DFT results

Q: What does optB86b-vdW give for Mo3Sb7 [Im-3m]?
A: The Mo spin magnetic moment m_s is 0.00 μ_B.